Computed values

nickel cobalt selenide (Ni$_{2}$CoSe$_{4}$) (Fd-3m) was studied in r²SCAN, where its net magnetic moment equals 0.1 μB per atom.
Hf2Zr (P-62m) was studied in r²SCAN, where its net magnetic moment equals 0.0 μB per atom.
Within r²SCAN, intermetallic ScPtSn (P-62m) is found to have a net magnetic moment of 0.0 μB per atom.
intermetallic CsBaBi (Pnma) was studied in r²SCAN, where its net magnetic moment equals 0.0 μB per atom.
V$_{3}$CAs (Cmcm) was studied in GGA-PBE, where its net magnetic moment equals 0.0 μB per atom.
KMo$_{2}$N$_{2}$F$_{5}$ (I4/mmm) was studied in r2SCAN+rVV10, where its net magnetic moment equals 0.0 μB per atom.
Cs2Cr3NpO12 (R3) was studied in r²SCAN (remark: the magnetic order is undecided), where its net magnetic moment equals 0.2 μB per atom.
Pb2GaF7 (I-42d) was studied in GGA-PBE, where its net magnetic moment equals 0.0 μB per atom.
Within r²SCAN, intermetallic Eu$_{2}$Pb (Pnma) is found to have a net magnetic moment of 0.0 μB per atom.
Within r2SCAN+rVV10, sodium zinc tin sulfide (Na$_{2}$ZnSn$_{2}$S$_{6}$) (C2) is found to have a net magnetic moment of 0.0 μB per atom.
cesium silver fluoride (Cs$_{2}$AgF$_{5}$) (C2/m) was studied in r²SCAN, where its net magnetic moment equals 0.0 μB per atom.
Within GGA-PBE, scandium iridium telluride (ScIrTe) (F-43m) is found to have a net magnetic moment of 0.0 μB per atom.
orthorhombic MnKO2 (#51) was studied in r2SCAN+U+rVV10, where its net magnetic moment equals 0.0 μB per atom.
bismuth rhodium telluride (BiRhTe) (P2$_{1}$3) was studied in GGA-PBE, where its net magnetic moment equals 0.0 μB per atom.
Within GGA-PBE, intermetallic VZn$_{3}$ (Pm-3m) is found to have a net magnetic moment of 0.0 μB per atom.
VPS (Pmn2$_{1}$) was studied in r²SCAN, where its net magnetic moment equals 0.0 μB per atom.